## organosilicate glass (SiCOH) with one methyl group to each Si (modelled as Si22C22O33H66), reaction Si-CH3 + H2S → Si-SH + CH4 of one molecule with one Si-CH3 bond, at one 1.85 Å bond picked as typical, with the attacked Si bonded to 3 O and 1 C, and the leaving C to 3 H and 1 Si at angles of 110°, 111° and 112° to the bond
r2SCAN+rVV10 results
remark: this method missed its lab check on reaction energies; the glass is a bond-switching model
change in Gibbs free energy for reaction plus byproduct release to the gas at 1 bar per gaseous species and 25 °C: -0.61 eV
change in Gibbs free energy for reaction plus byproduct release to the gas at 1 bar per gaseous species and 400 °C: -0.56 eV
change in Gibbs free energy for reaction plus byproduct release to the gas at 1 bar per gaseous species and 900 °C: -0.49 eV